crystal  space group  case  method  remark  result
rhombohedral LaAlO3  R-3c  N on O's site next to a vacancy of Al, in its lowest form at each charge  DFT-r2SCAN  not checked against measurements  (+2/+1) level relative to the valence band maximum 0.96 eV
monoclinic HfO$_2$  -  interstitial H adjacent to the O vacancy, O site with 3 Hf ligands, mean bond length 2.08 Å, net spin moment 0 μB when the charge is +3 and 1 μB when it is +2  HISS  one charge is never the lowest (negative U); the pair isn't bound at some charges; the host also self-traps holes; such barriers missed their lab check, and real ones can be far lower  classical barrier for hole capture at charge state +2 (configuration-coordinate diagram) 1.70 eV; Marcus barrier for valence-band hole capture by the +2 charge state 1.43 eV
amorphous InZnO_x (In/Zn = 1/5)  -  O atom (neighbours Zn at 1.96 Å (which has 4 O), In at 2.13 Å (5 O), In at 2.20 Å (6 O), Zn at 2.23 Å (5 O)), undefected host, quenched structure no. 5, broadening width 1 eV, energies corrected to reproduce the experimental peak in ZnO  r2SCAN with half a core hole  such values missed their lab check; a learned potential made the glass  energy position of peak 5 of 5 in the O K-edge X-ray absorption near-edge structure 547.0 eV
tetragonal SnO$_2$  P4$_2$/mnm  rutile structure, uniaxial tensile stress along [001]  DFT-PBEsol  past the first instability in r2SCAN  true tensile stress σ at ε = 37.5% 32.2 GPa